First-principles data

Compound	Case	Method	Remark	Result
process WOCl(g) + e⁻ → WO(g) + Cl⁺(g) + 2e⁻	-	r²SCAN-D4//ωB97X-D3(BJ)	not checked against measurements; a ground state's spin is unsure	0 K thermochemical threshold energy 18.00 eV
transformation of S(O)2(OH)(OOH) plus Ge(OH)2(SiH3)2 into H2SO4 plus Ge(OH)2(SiH3)(OSiH3) under aqueous conditions	undissociated molecules at 1 mol/L in pure water, no explicit solvent	LC-ωPBE-D3(BJ)/SMD//B3LYP-D4	checked against only a few measurements	reaction free energy at 25 °C -475.3 kJ mol⁻¹
H elimination from cyclo[CH(SiH3)CHCHCHCH]* to give cyclo[CH(SiH2)CHCHCHCH]* + H* on the Si-terminated (011) face of PtSi (b < a < c)	-	optB88-vdW//rev-vdW-DF2	not checked against measurements	ΔE_rxn (species adsorbed separately) -0.85 eV
a-SiOCN containing 11 at.% H (Si40O40N18C10H14 cell)	one CO molecule, at one cell's bottleneck, in a ring of 8 Si, 1 C, 2 N and 5 O atoms, centred 2.18 Å from the nearest atom of the undisturbed glass, closest contact C to H 2.36 Å, at the transition state	r²SCAN+rVV10	the glass is a bond-switching model; for the intact gas, which may also react with the glass	guest harm. vib. freq. (highest, glass fixed) 2160 cm⁻¹; 2nd highest harmonic vibrational wavenumber of the guest in the rigid glass 250 cm⁻¹; 3rd highest harmonic vibrational wavenumber of the guest in the rigid glass 200 cm⁻¹; 4th largest harmonic wavenumber of the guest species with the host immobilized 190 cm⁻¹; 5th largest harmonic wavenumber of the guest species with the host immobilized 170 cm⁻¹